Simulation summary

RPBE on rescaled r2SCAN geometries gives RuAl in Pm-3m (remark: not checked against measurements) a bulk Sharvin conductance per unit area in the [110] direction at 300 K of 1.33 ×10¹⁵ S/m².
DFT-r2SCAN predicts that PtAl in P2₁3 (remark: not checked against measurements) has a bulk Sharvin conductance per unit area in the [1-21] direction at 300 K of 0.200 ×10¹⁵ S/m².
RPBE on rescaled r2SCAN geometries gives Cu in Fm-3m (remark: not checked against measurements) a bulk Sharvin conductance per unit area in the [111] direction at 300 K of 1.06 ×10¹⁵ S/m².
RPBE on rescaled r2SCAN geometries gives CuAl2 in I4/mcm (remark: not checked against measurements) a bulk Sharvin conductance per unit area in the [110] direction at 300 K of 0.882 ×10¹⁵ S/m².